rev-vdW-DF2 gives the band of the antisymmetric deformation of CH3 bonded to C (2 modes per cell) at the reacting site after the step O-H* + SiMe3(OEt) → O-SiMe2(OEt)* + CH4 on α-cristobalite SiO2(101) with 4.9 single silanols per nm² (1.6 nm² cell) (remark: not checked against measurements; the product may have lower forms) a per-cell infrared absorption intensity for light polarized normal to the surface of 2.5 km/mol.

rev-vdW-DF2 predicts that Co(tmeda)Cl2 adsorbed on Si-terminated CoSi2(111) precovered with 8.1 H per nm² (1.49 nm² cell, tmeda: tetramethylethylenediamine) (remark: an adsorbed state may be short-lived; it may split as it lands; the layer has a lower arrangement that the search missed) has a Co–N bond length in the adsorbate of 2.13 Å and a maximum Co-Cl bond length within the adsorbate of 2.47 Å.

transition-state theory on RPBE with r2SCAN+rVV10's prefactor gives an individual Zr atom on the (111) surface of Ir (remark: the same calculation in r2SCAN+rVV10 missed its lab check on barriers) a k_hop per path along the easiest direction (T = 25 °C) of 1e+06 s⁻¹, a k_hop per path along the easiest direction (T = 100 °C) of 2e+07 s⁻¹, a k_hop per path along the easiest direction (T = 250 °C) of 5.8e+08 s⁻¹ and a k_hop per path along the easiest direction (T = 400 °C) of 3.8e+09 s⁻¹.

DD-PBE0 on HSE06 geometries predicts that Zn replacing Ti (ZnTi) in tetragonal TiSrO3 [I4/mcm] (spin-1/2 center with charge -1 and roughly C1 symmetry) (remark: this charge is never the stable one; some of the distortion may be the host's own) has a total net spin on oxygen atoms of 1.03 electrons, a total net spin on strontium atoms of -0.01 electrons, a total net spin on titanium atoms of -0.04 electrons and a total net spin on zinc atoms of 0.02 electrons.

HSE06 gives Cd replacing Al (CdAl) in 2H-AlN (charge 0, spin 1/2, about C3v symmetry, nucleus: Al with 4 N at 1.87 to 1.90 Å, 1.9 Å from the atom with the most spin, mean of 3 alike) an aluminum-27 nuclear quadrupole coupling eQV_zz/h of 5.05 MHz, an EFG asymmetry parameter η of 0.19, a Voronoi atomic spin population ρ of -0.003 electrons, a s-orbital spin population in the atom's PAW sphere of -0.002 electrons, a net p-electron spin within the atom's projector augmented-wave sphere of -0.004 electrons and a d-projected spin magnetization within the atom's PAW sphere of 0.003 electrons.

rev-vdW-DF2 predicts that an ordered monolayer of the alcohol C4H10O (R-OH → RO* + H*, R = butyl, H* on a surface anion) on clean α-Al2O3(1-102) surface (packing density 4.11 molecules/nm², 1 per supercell) (remark: this kind of calculation missed its lab check; such changes were mostly too negative) has a coating-induced work function change Δφ from the vacuum level shift under flat-band conditions of -0.47 eV.

PBE0-D3(BJ)/SMD//B3LYP-D4 gives the aqueous cleavage of the B-O bond of B(OH)2-OPO(OH)2 (a cluster model of borophosphosilicate glass) by H3PO4 (3 additional explicit water molecules, 1 M etchant, associative mechanism) (remark: this method missed its lab check) a Gibbs free energy of the product complex relative to the separated reactants at 25 °C of -10.2 kJ/mol.

HISS gives interstitial O near the interface of amorphous HfO2 on amorphous In2O3 (3.1 Å into the amorphous HfO2 from interface 1, bonded to 3 Hf at charge 0, bonded to 3 Hf at charge -2) (remark: one site in one model; includes a wider rearrangement of the stack; the defect moves or rebonds away from this site; not converged with the cell's size; its depth differs with its charge; the same calculation in HSE06 missed its lab check) a thermodynamic transition level ε(0/-2) relative to the valence band maximum of amorphous In2O3 of 1.92 eV.

ωB97M-V/SMD//B3LYP-D4 gives the aqueous cleavage of the Si-Cl bond of Si(SiH3)3-Cl (a cluster model of silicon after a halogen's etch) by HO2⁻ (keeping its O-O bond) (3 additional explicit water molecules, 1 M etchant, associative mechanism) (remark: this method missed its lab check; rough, as its top isn't a saddle) an in vacuo electronic energy contribution to the free energy of activation at 25 °C of -84.5 kJ/mol, a contribution of implicit solvation to the free energy of activation at 25 °C of 52.0 kJ/mol, a zero-point vibrational energy (ZPVE) contribution to the Gibbs energy of activation at 25 °C of 1.7 kJ/mol, a thermal correction to ΔH‡ at 25 °C (ZPE not included) of 5.1 kJ/mol and a ΔG‡ − ΔH‡ at 25 °C (entropic term, −TΔS‡) of 41.4 kJ/mol.

PBEsol + harmonic transition-state theory on rescaled r2SCAN geometries and vibrations predicts that B interstitial migration in WC [P-6m2] (migrating boron ejects and replaces a lattice carbon atom, in the [001] direction, where transport is slowest) (remark: not checked against measurements; a lower path may have been missed) has a base-10 logarithm of the diffusivity D (m²/s) at 100 °C of -81.4, a base-10 logarithm of the diffusivity D (m²/s) at 400 °C of -47.7, a base-10 logarithm of the diffusivity D (m²/s) at 800 °C of -32.1, an effective activation energy of diffusivity, −kB d(ln D)/d(1/T), at 400 °C of 5.60 eV and a log₁₀[D₀/(m² s⁻¹)] at 400 °C of -5.8.

ωB97M-V/SMD//B3LYP-D4 predicts that the SiF3-OSi(OH)3 cluster model of SiO2 in the second intermediate state of silicon–oxygen bond scission by HF2⁻ in water (2 further explicit waters, etchant at 1 mol/L, associative path; at this point: adduct) has a Wiberg index of the scissile Si–O bond to the leaving group of 0.55, an IAO charge on the central Si atom of 1.99 e and an IAO-derived partial atomic charge on the O being displaced of -1.04 e.

HSE06 predicts that an O vacancy near the interface of orthorhombic HfO2(100) on amorphous SiO2 (0.7 Å deep in the o-phase HfO2, relative to interface 1) (remark: one site in one model; a lower state of another sort isn't counted; this method missed its lab check) has a (+2/+1) charge transition level above the VBM of orthorhombic HfO2 of 4.44 eV.

PBEsol ΔSCF on r2SCAN+rVV10 geometries predicts that a surface O atom (bonded to Ti, and to Ti of the adsorbate; level with the adsorbate-free surface's top heavy atom; one of 2 alike) beside the adsorbed product of the step (O)2TiCl2* + H2O → (O)2TiCl(OH)* + HCl (earlier: TiCl4 binds at O-H and loses Cl as HCl, then the grafted group loses Cl as HCl to another O-H) on hydroxylated (001) face of anatase-phase TiO2 bearing 4.7 terminal OH groups per square nanometer (adsorbed at an areal density of 0.78/nm²) (remark: its lab check passed, but had no case like this; the real surface's full reconstruction is left out; the product may have lower forms) has an O 1s binding energy (referenced to the vacuum level of the adsorbate-free surface, calibrated to one measured line) of 536.01 eV and an O 1s relative binding energy (substrate line set to zero) of 0.32 eV.

PBEsol predicts that ZnO, layered hexagonal, buckling suppressed by constraint, Be dopant on 25% of cation sites (epitaxially strained to the (0001) plane of the wurtzite phase at -3% biaxial strain, single Zn36Be12O48 SQS) (remark: not checked against measurements) has a film energy relative to the wurtzite-type film of 281.4 meV per formula unit.

optB86b-vdW on r2SCAN geometries predicts that Zn interstitial migration in RuSi [Pm-3m] (remark: not checked against measurements) has a 3D migration barrier of 0.78 eV and a solution energy at the highest saddle point, relative to bulk Zn of 6.93 eV.

r2SCAN+rVV10 gives the reaction Cl* + H* → HCl(g) (recombinative desorption) at neighbouring atoms of two dimers in one row (Si-Cl and Si-H) on H-covered silicon (001) surface with 2×1 periodicity, apart from the reaction site, containing one subsurface Ge atom just under the reaction site (cell cross-section 2.36 nm² parallel to the surface) (remark: the saddle covers only part of the step) a ΔE_ZPE of activation of -0.08 eV.